Calculated properties

| crystal | symmetry | functional | remark | energy of mixing from WSTe and NbSTe in the R3m structure [meV/atom] |
|---|---|---|---|---|
| NbW3S4Te4 | R3m | PBE+D3(BJ) | doubtful: the cell and its end members may not have kept one structure | -5.177 |